Calculated properties

formula & system & method & remark & net Rh loading per cycle at T = 100 °C [atoms/nm²] & net Rh loading per cycle at T = 200 °C [atoms/nm²] & net Rh loading per cycle at T = 300 °C [atoms/nm²] \\
\hline
thermal ALD of Rh on Rh(211) from Rh(acac)3, then O2, then H2 & doses: 10 Pa for 2 s then 100 Pa for 10 s then 100 Pa for 10 s, with 5 s purges, acac: acetylacetonate & a mean-field microkinetic model on RPBE//rev-vdW-DF2 (worse than guessing on published processes) & this model missed its lab check; every site acts as a step edge in the model; the model has no sink for the precursor's carbon, so any that stays limits growth; saturation is unsure, as dense layers rebuild the surface; no growth of Rh; that may be false, as this functional puts deposition too far uphill & 0.00 & 0.00 & 0.00 \\